When the (100) facet of α-WP₂ (d_slab = 11.1 Å) is calculated with r2SCAN+SOC (remark: doubtful: it includes the strain energy of another functional's geometry), the surface energy per unit area is 1.62 J m-2.

We ran r²SCAN on Ta substituting for Sc (site 3 of 3) in YSc3Cu4 [P4/mmm] (1 in 12) and found that its substitutional energy is 1.17 eV.

We ran DD-r2SCANH on CaY₂O₄ [Cmcm, orthorhombic] and found that its theoretical largest gap near EF is 5.971 eV and its theoretical highest occupied to lowest unoccupied eigenvalue gap is 5.971 eV.

When the (110) facet of TaMo₂ [P4/mmm, tetragonal] (d_slab = 9.0 Å) is calculated with WC, the theoretical energy band gap is 0.00 eV.

When the (100) facet of HgC₄N₂H₄Br₂ [C2/m, monoclinic] (d_slab = 11.9 Å) is calculated with HSE12s, the theoretical energy band gap is 3.19 eV.

We ran r²SCAN on a neutral vacancy on the Pd sublattice (site 5 of 6) in Pd₁₅CuIn₄ [P4/mmm, tetragonal] (40 atoms per supercell) and found that its average displacement of first-nearest-neighbor atoms away from the defect site is -0.051 Å and its greatest distance moved by any host atom is 0.156 Å.

When a neutral Mn vacancy in YMn4Al8 [I4/mmm] (26-atom cell) is calculated with r²SCAN, the density of states within about 0.4 eV of the Fermi energy is 0.639 states/eV per atom.

When a (110)-oriented film of TiTe₄ (t ≈ 14 Å, outermost Te atoms replaced with S) is calculated with r²SCAN (remark: doubtful), the density of states within about 0.2 eV of the Fermi energy is 0.264 states/eV per atom.

When the (100) facet of Zr₂Ge [P4/nmm, tetragonal] (d_slab = 9.8 Å) is calculated with r2SCAN+rVV10, the workfunction is 3.72 eV.

We ran LDA on the (100) facet of YbVO₄ [I4₁/amd, tetragonal] (d_slab = 3.5 Å) (remark: doubtful) and found that its workfunction is 7.03 eV.

When TiRu₂NiAlSi [I4mm, tetragonal] is calculated with r²SCAN, the density of states within about 0.4 eV of the Fermi energy is 0.379 states/eV per atom and the mixing enthalpy with respect to P4mm TiRu₂NiAl₂ and P4mm TiRu₂NiSi₂ is -33.18 meV atom⁻¹.

We ran HSE on IrPdPtAgO₆ [R3, rhombohedral] (remark: doubtful) and found that its theoretical energy band gap is 0.47 eV.